Calculated properties

Bi3CoO7 (space group Ama2)
functional: r²SCAN+U
NN Co–O separation: 1.91 angstrom
NN Bi–O separation: 2.06 angstrom

Ba8PtGa2 (space group C2/m)
functional: r²SCAN
NN Ba–Pt separation: 3.37 angstrom
NN Ba–Ga separation: 3.42 angstrom

CaCuSe3Sr (space group Cmcm)
functional: r²SCAN+rVV10
NN Cu–Se separation: 2.43 angstrom
NN Ca–Se separation: 2.87 angstrom
NN Sr–Se separation: 3.13 angstrom

F6HSnTl (space group P1)
functional: r²SCAN
NN H–F separation: 1.04 angstrom
NN Sn–F separation: 1.94 angstrom
NN Tl–F separation: 2.70 angstrom